Calculated properties

Sr2AuZn2 (Amm2) by r²SCAN => volume-normalised absorption cross-section of a small spherical particle in water over 400–700 nm 32 μm²/μm³, volume-normalised absorption cross-section of a small spherical particle in water over 700–1350 nm 7.0 μm²/μm³